Computed values

Crystal; Space group; System; Method; Calculated band gap Eg [eV]
V2ScB6; No. 191; P6/mmm order with 42% unlike pairs; DFT-r2SCAN; 0.0